formula; space group; system; method; remark; E_form [eV]
Al₅Mo₂Ru; #123; V_Al× center (next to 8 Al and 4 Mo), 32-atom simulation cell, with respect to the elemental phases; TPSS; doubtful: it includes the strain energy of another functional's geometry; 1.66